cubic In2O3, Ti–C complex (Ti_{In}–C_{O}), charge +2, spin 1/2, on the In site with 6 O at a mean 2.19 Å, about C1 symmetry, nucleus: In with 5 O at 2.16 to 2.20 Å and 1 C at 2.40 Å, 2.4 Å from the atom with the most spin | DD-PBE0 on HSE06 geometries (remark: the isotropic part lacks core polarization) | indium-115 isotropic HFC constant 384 MHz | axial hyperfine parameter b for indium-115 (with A∥ = a + 2b) 26.2 MHz